First-principles data

HSE06 gives Ag7InF12 (R-3, #148) a max abs(m) in Ag atomic spheres of 0.21 μB and a max abs(m) in F atomic spheres of 0.11 μB.